Task: estimate the DFT (PBEsol) result for W5Ta4 (C2/m).
Answer: lowest optical phonon at the zone centre (negative if imaginary) 85.50 cm⁻¹

Task: estimate the HSE06 hybrid DFT result for scandium sesquiselenide (Sc2Se3) (Pnma) ((001) in-plane biaxial strain of +3%).
Answer: lattice constant a 10.87 Å, lattice constant b 3.886 Å, lattice constant c 10.31 Å, density 4.987 g/cm³, mean distance to the nearest neighbour 2.752 Å and shortest distance from Se to its first shell of neighbours 2.728 Å
Measurements on unstrained Sc2Se3 (Sc2S3 type, orthorhombic, Fddd) find a density of 4.55 g/cm³ (298 K).

Q: What does r2SCAN meta-GGA give for LaGaF6 (R-3) (remark: doubtful: the cell's symmetry or starting geometry may have kept it from a lower structure)?
A: The static permittivity is 6.2.

Q: What does GW (G0W0@HSE06) give for In2Al5As6P (R3m)?
A: The theoretical band gap is 1.84 eV.

Task: estimate the SevenNet-l3i5 (machine-learned potential) result for AgScSnO4 (I-4).
Answer: energy of formation -1.74 eV per atom

Q: What does PET-OMAD-S (machine-learned potential) give for Ca2Zn2SiAl (P-6m2)?
A: The shear modulus (Hill average) is 29.27 GPa, the Young's modulus (Hill average) is 72.45 GPa, the elastic constant C11 is 123.7 GPa, the elastic constant C12 is 35.34 GPa, the elastic constant C13 is 37.95 GPa and the elastic constant C33 is 35.93 GPa.

Task: estimate the DFT-LDA result for YTlSTe (R3m).
Answer: elastic Debye temperature 189.2 K

Q: What does DFT-LDA give for KZrO3 (C2/m)?
A: The theoretical band gap is 3.20 eV.

Task: estimate the r2SCAN meta-GGA result for TaIrCo4 (F-43m).
Answer: density 13.68 g/cm³, mean distance to the nearest neighbour 2.488 Å, lattice constant a 6.662 Å and mean distance from the Ir site to its 16 nearest neighbours 2.792 Å

Q: What does HSEsol give for TaTi2SiC4 (P3m1) (uniaxial strain ∥ [0001]: -1.6%)?
A: The density of states within about 0.2 eV of the Fermi level is 0.192 states/eV per atom, the energy relative to the unstrained cell is 2.150 meV/atom and the uniaxial stress, positive in tension is -3.413 GPa.

Task: estimate the rVV10 result for β-divanadium pentoxide (uniaxial strain ∥ [100]: +2.4%).
Answer: lowest optical phonon at the zone centre (negative if imaginary) 81.82 cm⁻¹

Task: estimate the HSE06 hybrid DFT result for Mn2FeAl (F-43m).
Answer: energy of formation 0.04 eV per atom

Q: What does HSE06 hybrid DFT give for In2PBi (I-42d)?
A: The theoretical band gap is 0.00 eV.

Task: estimate the TM result for Ge3Sn (P3m1) (remark: doubtful: the cell isn't fully relaxed).
Answer: volume 25.0 Å³ per atom

Task: estimate the r2SCAN meta-GGA result for Al2NP (Cm) (-1% uniaxial strain along [100]).
Answer: longest distance from P to its first shell of neighbours 2.352 Å and mean transverse strain 0.220 %

Q: What does r²SCAN+D3(BJ) give for Sn2TaSe4Te2 (C2/m) (+1% biaxial strain in the (001) plane)?
A: The density of states within about 0.2 eV of the Fermi level is 0.309 states/eV per atom.

Q: What does PET-OMAD-S (machine-learned potential) give for CaMgC4 (Cmmm) (remark: doubtful: the cell and its end members may not have kept one structure)?
A: The energy of mixing from MgC2 and CaC2 in the P42/mnm structure is 7.510 meV/atom.

Q: What does r2SCAN meta-GGA give for YTiAl (P4/nmm) (same cell size and shape as YHfAl)?
A: The resistivity times mean free path, ρλ (along c) is 24.23 10⁻¹⁶ Ω m².

Task: estimate the PBEsol+SOC result for Ir2Ni4In2BC (I4/mmm).
Answer: density of states within about 0.2 eV of the Fermi level 0.559 states/eV per atom

Q: What does r2SCAN meta-GGA give for K3PbSe3 (C2/m)?
A: The density is 3.754 g/cm³, the mean distance to the nearest neighbour is 2.923 Å, the lattice constant a is 9.366 Å, the lattice constant b is 13.35 Å, the lattice constant c is 8.917 Å and the β of the conventional cell is 117.0 °.

Task: estimate the rev-vdW-DF2 result for TiPtS2Se2 (Cm) (remark: doubtful: the gap is so narrow that the bands may be inverted).
Answer: mean electron mass 0.40 electron masses

Q: What does r2SCAN meta-GGA give for HfTaPd10 (C2/m)?
A: The volume is 15.4 Å³ per atom.

Q: What does r²SCAN+rVV10 give for AlB2N3 (Cm)?
A: The volume is 8.6 Å³ per atom.

Q: What does r2SCAN meta-GGA give for Heusler HfPd2Sn (Fm-3m) ((001) in-plane biaxial strain of +0.8%) (remark: without LO-TO splitting)?
A: The top optical phonon is 149 cm⁻¹.